GaN(10-10), with one F on each top Ga and one H on each top N, etch step *GaF + HF(g) → *GaF-F + H (on 1 N) (HF splitting its H-F bond), 0.99 nm² cell / HSE06-D3(BJ)//r²SCAN+rVV10 (remark: not checked against measurements; a higher saddle may lie on the way; the saddle covers only a later part of the step; the saddle covers only part of the step) / reverse barrier 0.99 eV
Nb2N (P-31m), interstitial Na / RPBE on r²SCAN geometries (remark: not checked against measurements) / solution energy (against bulk Na) 7.80 eV
amorphous In-Ga-Zn-O (In:Ga:Zn = 2:1:3), Zn atom (bonded to 4 O; 3.53 Å from the defect) (the lower in coupling of 2 such) at an O vacancy (charge 0; the missing O was bonded to 3 In; nearest metals In at 1.9 Å, In at 2.0 Å, In at 2.6 Å, Ga at 2.7 Å and Ga at 3.2 Å) / LAK on r²SCAN geometries (remark: such values missed their lab check; a learned potential made the glass) / quadrupole coupling C_Q of ⁶⁷Zn 25.6 MHz
the reaction SiH2I2* → SiH2I* + I* on Si-terminated C54-TiSi2(111) precovered with 8.8 Si per nm², 1.36 nm² cell / optB88-vdW//rev-vdW-DF2 (remark: not checked against measurements) / reaction energy (each species adsorbed separately) -0.60 eV
the aqueous cleavage of the In-O bond of InCl2(H2O)-OIn(OH)2(H2O) (a cluster model of In2O3) by acid hydrolysis with H3O⁺, 3 further explicit waters, etchant at 1 mol/L, hydrolysis / PBE0-D3(BJ)/SMD//B3LYP-D4 (remark: this method missed its lab check; includes the metal's uptake of water; the metal may hold too few waters; forms with a further bridge, which can be much lower, were left out) / Gibbs energy of the reactant complex relative to the separated reactants (25 °C) -55.3 kJ/mol / Gibbs energy of the transition state relative to the separated reactants (In-O breaks, 25 °C) -23.8 kJ/mol / Gibbs energy of the product complex relative to the separated reactants (25 °C) -35.8 kJ/mol
Co (Fm-3m), step edge parallel to [011] between (100) terraces, unreconstructed, one layer high, from the vicinal (5 -1 1) surface with terraces 6.1 Å wide, for the Co atom with 10 neighbours within 2.94 Å / PBEsol / outward displacement from the bulk site (normal to the vicinal surface) 0.04 Å / mean change in its bond lengths from the bulk -0.3 % / centre of its occupied d states (relative to the Fermi level) -2.16 eV / atomic magnetic moment 1.68 μB
a free-standing (110) film of 6 cation layers cut from tetragonal (P42/nmc) ZrO2, indexed on a 3.6 × 3.6 × 5.2 Å cell, with 2 HF taken up on each face per 26 Å² cell / HSE06 on r²SCAN+rVV10 geometries (remark: not checked against measurements; the bare film is only metastable; it may have no barrier to the lower form; sensitive to the arrangement of H; only metastable) / change in ionisation energy from the bare film (from the bulk band edge, mean of both faces) -0.50 eV
silicon (100) surface (2×1) whose dimers each carry one hydrogen atom and one OH group, with all the groups on the same side of the row, O atom (in O2S; bonded to S, and to Si of the surface; one of 2 alike) of reacted SO2 (inserted into a surface Si-Si bond), coverage 0.85 per nm² / HSE06 ΔSCF on r²SCAN+rVV10 geometries (remark: its lab check passed, but had no case like this; the surface is metastable, as it has a lower form; other products may be lower) / core-level O 1s binding energy (from the vacuum level of the adsorbate-free surface, calibrated to one measured line) 536.59 eV
anatase TiO2 (I41/amd), N_O, net spin 2 μB at charge +3 and 1 μB at charge +2, in a metastable form at charge +3 / r2SCAN (remark: one charge is never the lowest (negative U); a lower electronic state was found) / mass-weighted displacement ΔQ between the charge states (+3/+2) 4.45 amu^½ Å / largest displacement of an atom between the charge states (+3/+2) 0.70 Å
Nb4N3 (I4/mmm), Bi impurity, rich limits set by the pure elements or spontaneous vacancies, ignoring other compounds / PBEsol on r²SCAN geometries (remark: the same calculation in r2SCAN missed its lab check; this route is in doubt) / equilibrium activation energy of diffusion by Nb vacancies, from its most stable site (Nb-rich) 5.12 eV / equilibrium activation energy of diffusion by Nb vacancies, from its most stable site (N-rich) 3.08 eV
aqueous conversion of [GeF(OH)(H2O)2] (seesaw, singlet) to [GeF(OH)(H2O)] (trigonal pyramidal, singlet), balanced by liquid water / r²SCAN-D4/SMD//B3LYP-D4 with no outer waters (remark: not checked against measurements) / standard Gibbs energy change at 25 °C -14.9 kJ/mol
surface reaction CF3C(O)2CHC(CF3)O_ads → CF3C(O)2CC(CF3)O_ads + H_ads on single-crystal Ir(100) / optB88-vdW//rev-vdW-DF2 (remark: the same calculation in rev-vdW-DF2 missed its lab check) / activation barrier from the adsorbed reactant 0.68 eV
gas-phase oxidative addition TaHCp2 + HF → TaH2Cp2F / PW6B95-D3(BJ)//ωB97X-D3(BJ) (remark: the same calculation in ωB97M-V missed its lab check on activation energies; strong spin-orbit coupling is left out) / activation enthalpy at 298 K (from separated reactants, singlet path) -27.5 kJ/mol
amorphous In-Ga oxide (In:Ga = 1:1), O atom (neighbours Ga at 2.01 Å (which has 4 O), In at 2.17 Å (5 O), In at 2.19 Å (6 O), In at 2.22 Å (5 O); 1.63 Å from the defect) at an O vacancy (charge +2; the missing O was bonded to 4 In; nearest metals In at 2.1 Å, In at 2.2 Å, In at 2.2 Å, In at 2.2 Å and Ga at 3.4 Å), 1 eV broadening, energy scale calibrated to ZnO's measured peak / LAK with a full core hole on r²SCAN geometries (remark: such values missed their lab check; a learned potential made the glass) / onset of the O K-edge absorption (where the cross-section reaches 0.25 Mb) 532.05 eV / centroid of the O K-edge absorption (over 528 to 548 eV) 538.23 eV / peak energy of the O K-edge absorption (1st of 4 peaks) 533.7 eV / peak energy of the O K-edge absorption (2nd of 4 peaks) 536.8 eV / peak energy of the O K-edge absorption (3rd of 4 peaks) 541.3 eV / peak energy of the O K-edge absorption (4th of 4 peaks) 546.6 eV
2H-AlN, Ge_Al-Vac_Al associate, charge 0, spin 1, about C1 symmetry, nucleus: Ge with 4 N at 1.79 to 1.90 Å, part of the defect, 3.75 Å from the atom with the most spin / HSE06 (remark: the isotropic part lacks core polarization) / isotropic ⁷³Ge hyperfine coupling a 0.33 MHz / axial ⁷³Ge hyperfine coupling b (A∥ = a + 2b) 0.03 MHz
amorphous In-Ga-Zn-O (In:Ga:Zn = 1:2:1), O atom (bonded to 2 In, 1 Ga and 1 Zn; 3.98 Å from the defect) at interstitial H (charge +1; as a hydroxyl; nearest metals Zn at 2.3 Å, In at 2.4 Å, Ga at 2.6 Å, In at 2.6 Å and Ga at 2.8 Å) / HSE06 on r²SCAN geometries (remark: such values missed their lab check; a learned potential made the glass; the sign means little, as η is near 1) / quadrupole coupling C_Q of ¹⁷O -2.77 MHz
W diffusion in bulk Ru / RPBE (remark: the same calculation in r2SCAN missed its lab check) / energy of the substitutional W above the most stable state of W there 0.00 eV / energy of the pair of substitutional W and a vacancy on Ru sites above the most stable state of W there 2.65 eV
gas-phase ligand exchange via proton transfer Al(C2H5)3 + CH3C(O)OH → Al(CH3C(O)O)(C2H5)2 + C2H6 / ωB97M-V//ωB97X-D3(BJ) / reaction enthalpy at 298 K -232.5 kJ/mol / Gibbs energy of reaction at 100 °C and 1 bar -217.5 kJ/mol / Gibbs energy of reaction at 200 °C and 1 bar -213.7 kJ/mol / Gibbs energy of reaction at 300 °C and 1 bar -209.7 kJ/mol / Gibbs energy of reaction at 400 °C and 1 bar -205.8 kJ/mol
reaction Mo(CO)* → Mo* + CO* on Mo/Si-terminated tetragonal MoSi2(110) / optB88-vdW//rev-vdW-DF2 (remark: this method puts whole depositions too far uphill) / reaction energy (each species adsorbed separately) -0.04 eV
alpha-Al2O3, C_Al-La_Al associate, charge 0, spin 1/2, about C1 symmetry, nucleus: Al with 6 O at 1.83 to 1.98 Å, 2.67 Å from the atom with the most spin / DD-PBE0 on HSE06 geometries (remark: the isotropic part lacks core polarization) / isotropic ²⁷Al hyperfine coupling a 26.1 MHz / axial ²⁷Al hyperfine coupling b (A∥ = a + 2b) 2.18 MHz
uncovered (111) face of copper, surface Cu atom (bonded to 9 Cu, and to P of the adsorbate; 0.3 Å above the adsorbate-free surface's top heavy atom) beside intact adsorbed P(NMe2)3, coverage 1.14 per nm² / r²SCAN on r²SCAN+rVV10 geometries / Bader charge of Cu (ground state) 0.03 e / Bader charge of Cu (with the core hole, counting its charge) 0.53 e
zinc blende GaP (F-43m), As_Ga, net spin 0 μB at charge 0 and 1 μB at charge -1 / r2SCAN (remark: the carrier changes its orbital on the way; from an extrapolated curve; such barriers missed their lab check, and real ones can be far lower) / classical capture barrier from the configuration-coordinate curves (electron capture at charge 0) 0.11 eV / Marcus capture barrier (electron capture at charge 0) 0.12 eV
ferroelectric orthorhombic HfO2, C_O-La_Hf associate, charge -1, at a 4-fold site of O, C1 symmetry, local vibrational mode: the only one, an asymmetric Hf-C-Hf stretch / r2SCAN (remark: its lab check passed, but had no case like this) / isotope shift of the harmonic wavenumber (¹³C in place of ¹²C at the defect's C) -29.8 cm-1
Cr/Al(110) (single adatom) / transition-state theory on RPBE with r²SCAN+rVV10's prefactor (remark: the same calculation in r2SCAN+rVV10 missed its lab check on barriers; the adatom is metastable, as it's lower once it enters or rearranges the surface) / rate per path of hopping in the second easiest direction (25 °C) 1.3e-07 s⁻¹ / rate per path of hopping in the second easiest direction (100 °C) 0.0012 s⁻¹ / rate per path of hopping in the second easiest direction (250 °C) 36 s⁻¹ / rate per path of hopping in the second easiest direction (400 °C) 11000 s⁻¹
amorphous In-Ga-Zn-O (In:Ga:Zn = 1:3:2), O atom (bonded to 2 Ga and 1 Zn; 2.73 Å from the defect) at interstitial H (charge -1; as a hydroxyl; nearest metals Ga at 2.4 Å, Zn at 2.4 Å, In at 2.7 Å, Ga at 3.0 Å and Ga at 3.0 Å) / HSE06 on r²SCAN geometries (remark: such values missed their lab check; a learned potential made the glass; metals trap two of the electrons, and in HSE06 such forms are almost never as stable as charge +1) / quadrupole coupling C_Q of ¹⁷O -4.59 MHz
12-formula-unit cell of α-PbO2-phase TiO2 containing 4 Mg and 8 Sb in place of Ti atoms, lowest arrangement found, stress-free / LDA (remark: the same calculation in r2SCAN+rVV10 missed its lab check; these methods wrongly put other TiO2 phases below rutile; the α-PbO2-type cell's phonons weren't tested) / energy relative to the rutile phase 166.1 meV per formula unit
TaN (P-62m), interstitial iodine diffusion, at rest I takes a site of N and pushes that atom out, in the fastest direction, along [001], under 1 bar each of HI and H2, as if the solution stayed dilute and no compound formed / r²SCAN+rVV10 + harmonic transition-state theory on rescaled r²SCAN geometries and vibrations (remark: not checked against measurements; the small cell strains the interstitial, raising its energy; the small cell strains the saddle, raising its energy; one saddle of the network is mostly a move of host atoms, with an assumed prefactor; a lower path may have been missed) / log10 of the permeability in atoms/(m s) (100 °C) -209.6 / log10 of the permeability in atoms/(m s) (400 °C) -109.0 / log10 of the permeability in atoms/(m s) (800 °C) -62.2
GaAlSb2 (P-4m2), Ag_i, an ordered alloy / HSE06 (remark: the guest may have taken a host atom's site) / distance from the Ag atom to its nearest neighbour, Ga (charge -1) 2.57 Å
C-type Y2O3, Al_Y-O_i associate, charge +1, spin 1/2, on the Y site with 6 O at a mean 2.28 Å, about C1 symmetry, nucleus: Al with 5 O at 1.82 to 2.09 Å, part of the defect, 3.03 Å from the atom with the most spin / DD-PBE0 on HSE06 geometries (remark: this charge is never the stable one; the isotropic part lacks core polarization) / isotropic ²⁷Al hyperfine coupling a -4.73 MHz / axial ²⁷Al hyperfine coupling b (A∥ = a + 2b) 0.46 MHz
InGaZnO4 in a low-density amorphous state at 5.53 g/cm³, O atom (bonded to 2 In, 1 Ga and 1 Zn; 2.79 Å from the defect) at two interstitial H from a split H2 (charge 0; as one H on metal and a hydroxyl; the metals nearest to either H are Zn at 1.6 Å, Ga at 2.4 Å, Zn at 2.5 Å, Ga at 2.6 Å and Zn at 2.7 Å) / LAK on r²SCAN geometries (remark: such values missed their lab check; a learned potential made the glass) / quadrupole coupling C_Q of ¹⁷O 1.82 MHz
Al(CH2CHCH2)I on Al-terminated Ni2Al3(10-11) / rev-vdW-DF2 (remark: some starts fell apart, so it may be short-lived) / shortest bond from adsorbate Al to surface Al 2.69 Å / shortest bond from adsorbate C to surface Al 2.04 Å / shortest bond from adsorbate I to surface Al 2.77 Å / longest Al-C bond length within the adsorbate 2.54 Å / longest C-C bond length within the adsorbate 1.54 Å / Al-I bond length within the adsorbate 2.85 Å
alpha-BeO, interstitial gallium diffusion, path: the lowest for long-range travel within one plane, charge +1 / PBEsol (remark: a rival form or path lies close; not checked against measurements) / migration volume (positive if pressure raises the barrier) 2.7 Å³ / slope of the migration barrier with tensile biaxial strain in the (001) plane 25 meV/% / slope of the migration barrier with tensile strain under uniaxial stress along [100] (minimum over orientations) -25 meV/% / slope of the migration barrier with tensile strain under uniaxial stress along [100] (maximum over orientations) 36 meV/%